Calculated properties

When ErNiB2 (Pnma, No. 62) is calculated with DFT (PBE), the shear modulus is 92.6 GPa and the Young's modulus is 231 GPa.

When CsNi3InSn4 (P6/mmm, No. 191) is calculated with a learned potential, which relaxed it where DFT didn't, the volume, as a learned potential alone relaxes it is 24.97 Å³ per atom, the formation energy, as a learned potential alone relaxes it is -0.266 eV per atom and the energy above rivals, as a learned potential alone relaxes it is 41 meV per atom.

We ran hybrid DFT (HSE06) on KCaBi (P4/nmm, No. 129) and found that its computed band gap is 1.40 eV.

We ran hybrid DFT (HSE06) on La2OSeF2 (R-3m) and found that its computed band gap is 3.73 eV.

When Np3Ni4Ge4 (Immm, No. 71) is calculated with DFT (r2SCAN), the density is 10.87 g/cm³, the cohesive energy is 4.86 eV/atom and the states at Fermi level is 0.78 per eV per atom.

When SrCa3B16O28 (Pm, No. 6) is calculated with G0W0 with the Bethe-Salpeter equation (from r2SCAN), the computed optical gap by G0W0 and the Bethe-Salpeter equation is 9.57 eV and the computed binding energy of the exciton that the optical gap counts is 1.13 eV.

We ran DFT (r2SCAN) on CdBi (R-3m, No. 166) and found that its formation energy is 0.08 eV/atom.

When CaBrCl (calcium bromide chloride) (P2_1/c, No. 14) is calculated with DFT (PBE), the volume is 29.6 Å³/atom.